wurtzite GaN (P63mc), Mn on Ga's site next to interstitial F, charge -1, spin 2, about Cs symmetry, nucleus: Mn with 1 F at 1.82 Å and 4 N at 1.95 to 2.08 Å, part of the defect and with the most spin by r²SCAN on HSE06 geometries (remark: transition-metal guests' couplings missed their lab check; the orbital term is left out, and may be large) → isotropic ⁵⁵Mn HFC a_iso -76.4 MHz, axial hyperfine constant b(⁵⁵Mn) (A∥ = A_iso + 2b) -29.4 MHz